* SrCaBN2Cl [R3m]: an estimate of Ce³⁺'s light (r2SCAN+U ΔSCF and a learned potential's force constants) estimated Stokes shift of the Ce³⁺ emission 0.46 eV, estimated FWHM of each of the two Ce³⁺ emission bands at 300 K 287 meV
* Er3Ni7B2 [P63/mmc]: r2SCAN ΔH_f -0.55 eV atom⁻¹
* LiMg14Ni4TcO20 [P2/m]: r2SCAN+U shear modulus μ 124 GPa, Young's modulus of elasticity 300 GPa
* In16PbSe7S16 [Cmm2], element: Pb: a learned potential, harmonic, on a structure that the potential relaxed and DFT didn't lowest Γ-point optical phonon frequency from a machine-learned potential (negative if imaginary) 15 cm⁻¹, highest zone-centre mode wavenumber from an ML force field neglecting LO/TO splitting 361 cm⁻¹, minimum phonon frequency over cell-doubling q-points with a machine-learned interatomic potential (negative values denote imaginary frequencies) -10 cm⁻¹, frequency of the most unstable phonon mode with a machine-learned interatomic potential (negative, or 0 if all modes are stable) -10 cm⁻¹, upper limit of the phonon spectrum predicted by an ML potential 361 cm⁻¹
* tetragonal BiOI [P4/nmm]: r2SCAN+rVV10 mass density 7.94 g cm⁻³, energy above the convex hull of competing phases -45 meV per atom, cohesive energy E_c 3.38 eV atom⁻¹; vs measured: density = 7.922 g/cm³ (tetragonal, 298 K)
* CoNi3Si4 [P21/m], (012) surface, no spin: r2SCAN vacuum work function 4.64 eV
* SnTi4O10(-111) [P-1]: r2SCAN ionization potential (IP) 7.92 eV
* Cu2Pt3(0001) [P3m1]: r2SCAN surface energy per unit area 1.05 J/m^2
* Sn4Ni4ZrTh3 [P-43m]: r2SCAN+rVV10 bulk modulus K 113 GPa
* Zr8Ba3N12(0001) [P-3m1]: r2SCAN vacuum work function 2.48 eV
* Zn23Pd3 [R3m]: r2SCAN mass density 8.23 g cm⁻³, energy above the convex hull of competing phases 22 meV per atom, cohesive energy E_c 1.95 eV atom⁻¹, density of states at the Fermi level 0.23 per eV per atom
* Cu7ScAl6O14 [R-3], N on O's site: r2SCAN, against HSE06's band edges acceptor level above the VBM 0.79 eV, energy separation between the deepest defect level and the nearest band edge 0.79 eV, defect luminescence band maximum 2.34 eV, classical barrier for nonradiative carrier capture 3.48 eV